4-atom Fe cluster on β-Si3N4(10-10) with 4.5 NH2 and 4.5 NH per nm², best structure from the search, no reaction with the substrate | rev-vdW-DF2 (remark: the same calculation in r2SCAN+rVV10 missed its lab check; may include a change of the surface itself; an atom lies within the surface; rests on an intact structure that is metastable against reacting with the surface) | binding energy per atom against isolated adatoms (positive if bound): 1.72 eV | energy to detach one atom as an isolated adatom: 2.73 eV